DFT results

## Ag₃LaCl₆ [R3̄]
r2SCAN with spin–orbit coupling results
VB spin splitting: 0.00 meV
valence-band spin-splitting coefficient α: 0.00 eV Å
conduction-electron spin splitting: 0.00 meV
conduction-band spin-splitting constant α: 0.00 eV Å

## CuKP₂O₆ [C2/c]
r2SCAN with spin–orbit coupling results
VB spin splitting: 0.00 meV
valence-band spin-splitting coefficient α: 0.00 eV Å
conduction-electron spin splitting: 0.00 meV
conduction-band spin-splitting constant α: 0.00 eV Å

## RhAlO₃ [P6₃/mmc]
r2SCAN with spin–orbit coupling results
VB spin splitting: 0.00 meV
valence-band spin-splitting coefficient α: 0.00 eV Å
conduction-electron spin splitting: 0.00 meV
conduction-band spin-splitting constant α: 0.00 eV Å

## GaH4Br [P1]
r2SCAN with spin–orbit coupling results
VB spin splitting: 220 meV
conduction-electron spin splitting: 70 meV